Computed values

Within r²SCAN+rVV10, C13H15ClN2O6 (P2_1) is found to have an electrons per atom (filled shells, C 2p) of 2.6, a band centre from the valence band top (filled shells, C 2p) of -4.82 eV, an electrons per atom (filled shells, H 1s) of 0.7, a band centre from the valence band top (filled shells, H 1s) of -5.07 eV, an electrons per atom (filled shells, O 2p) of 4.5 and a band centre from the valence band top (filled shells, O 2p) of -3.73 eV.